DFT results

gaseous VEtCl3 was studied in PBE0-D3(BJ), where its r(V-C) between the central atom and the ligand equals 1.976 Å, its shortest center-to-ligand V-Cl distance equals 2.135 Å, its maximum centre–ligand V–Cl bond distance equals 2.149 Å, its q_IAO of the central V equals 1.20 e and its q(V) of the central atom from Bader analysis equals 1.79 e.

The etch step *CoCl2 + *Cl → CoCl3(g) (the Co is an adatom, and takes Cl from the terrace) on Co(0001) with a terrace Cl density of 4.8 per nm² (periodic surface cell, 0.84 nm² in area) was studied in RPBE//r2SCAN+rVV10 (remark: not checked against measurements), where its reaction energy to the adsorbed products, before desorption equals 0.10 eV.

Within rev-vdW-DF2//r2SCAN+rVV10, the reaction 1/2 H2(g) → H(surface) on initially bare Mo(110), after adsorbing 10.7 H per nm² (0.84 nm² cell) (remark: r2SCAN+rVV10 missed its lab check) is found to have a mean energy change of the reaction on going from zero to this coverage of -0.71 eV and an average ΔE of reaction over the coverage range from 7.2 per nm² to the present coverage of -0.67 eV.

An O atom (bonded to 4 In at 2.05 to 2.29 Å) in In2O3 (amorphous) (pristine, quenched model 3) was studied in LAK on r2SCAN geometries (remark: such values missed their lab check; a learned potential made the glass), where its electric quadrupole coupling constant C_Q of the O-17 nucleus equals -1.67 MHz.

Interstitial O next to interstitial O in β-Si3N4 in P63/m (charge -1, spin 1/2, about C1 symmetry, nucleus: N with 1 N at 1.36 Å and 2 Si at 1.71 to 2.14 Å, part of the defect and with the most spin) was studied in HSE06, where its ¹⁴N HFC principal value A_ii (lowest in magnitude) equals 4.24 MHz, its nitrogen-14 hyperfine interaction tensor eigenvalue with the middle absolute value equals 6.52 MHz, its largest-magnitude principal value of the ¹⁴N hyperfine tensor equals 120 MHz and its core-polarization contribution to the ¹⁴N isotropic hyperfine coupling constant equals -38.6 MHz.

Within PBEsol, wurtzite GaN with Li on 8.33% of the cation sites and Ta on 8.33% of the cation sites (stress-free, one quasi-random Ga40Li4Ta4N48 cell, single domain) (remark: not checked against measurements) is found to have an elastic constant C11 of 289 GPa, an elastic constant C12 of 121 GPa, an elastic constant C13 of 89 GPa, an elastic constant C33 of 272 GPa and an elastic constant C44 of 77 GPa.

Within transition-state theory on ωB97M-V//r2SCAN+rVV10, the reaction O-H* + Ru(EtCp)(NC4H4) → O-Ru(EtCp)* + pyrrole (Ru(EtCp)(NC4H4) = (ethylcyclopentadienyl)(pyrrolyl)ruthenium) at a full inhibitor layer of bis(dimethylamino)dimethylsilane (bound by SiMe2(NMe2)2 + H* → SiC4H12N* + C2H7N; 0.7 per nm²) on methylated amorphous SiO2 with 2.8 × 10¹⁴ Si-CH3/cm² and 1.4 × 10¹⁴ OH/cm² (SiOCH model) (supercell area 1.45 nm², p_gas = 10 Pa) (remark: not checked against measurements; from a constrained structure, not a true saddle; one patch of a glass that a learned potential made; the slab may have a lower form; the true top may be higher; with estimated vibrations) is found to have a k_B T² d ln k/dT for the reaction from the adsorbed state at 250 °C of 1.23 eV, a log10 of the rate constant from the adsorbed state in s⁻¹ at 250 °C of 0.0 and a log10 of the reaction probability per impingement at T = 250 °C of -13.9.

Substitutional beryllium in Ge (q = -2, no scattering by free electrons or holes) was studied in PBEsol (partly with r2SCAN force constants) + T-matrix and Boltzmann transport (remark: the same calculation in r2SCAN missed its lab check on dopants that give free carriers; from a small supercell, whose images affect the defect strongly; the host's gap nearly or wholly closes in this functional), where its critical defect density n_c for a 10% loss of lattice thermal conductivity (LTC) at 300 K equals 3.8e+19 cm⁻³ and its critical defect density n_c for a 50% loss of lattice thermal conductivity (LTC) at 300 K equals 5.7e+20 cm⁻³.

Within ωB97X-D3(BJ), gaseous Rh(CH3N(CH3)NH)(CH2CHCH2)2 is found to have a molecular dipole moment of 2.31 D.

gaseous MnI(CO)3 (name: tricarbonyliodomanganese) was studied in PBE0-D3(BJ)//ωB97X-D3(BJ) (remark: not checked against measurements; a ground state's spin is unsure; probably a little low, as the bonds to iodine come out too short), where its electron affinity at the fixed neutral geometry equals 2.01 eV.

An O atom (bonded to 2 Ga and 1 Zn; 3.46 Å from the defect) at interstitial H (charge +1; as a hydroxyl; nearest metals Ga at 2.4 Å, In at 2.7 Å, Ga at 2.8 Å, Zn at 2.9 Å and Ga at 2.9 Å) in low-density amorphous InGaZnO4 (5.53 g/cm³) was studied in HSE06 on r2SCAN geometries (remark: such values missed their lab check; a learned potential made the glass), where its electric quadrupole coupling constant C_Q of the O-17 nucleus equals 5.16 MHz.

Within PBE0-D3(BJ) on r2SCAN+rVV10 geometries, the reaction Si-O + HBr → Si-Br + H-O of one molecule with one Si-O bond in organosilicate glass (SiCOH) with 25% of its bridges as Si-CH2-Si (Si32C16O48H32 model) (one representative site, d(Si–O) = 1.62 Å, ∠Si–O–Si = 136°, attacked Si bound to 4 O, leaving O to 2 Si) (remark: not checked against measurements; the glass is a bond-switching model) is found to have an encounter complex energy relative to the infinitely separated molecule and glass of 0.30 eV.